amorphous phase of InGaZnO4 (270 K/ps quench), Ga atom (bonded to 4 O at 1.83 to 1.90 Å), melt-quench model no. 5, without defects by HSE06 on r2SCAN geometries (remark: such values missed their lab check; a learned potential made the glass) → quadrupole coupling C_Q of ⁷¹Ga 22.4 MHz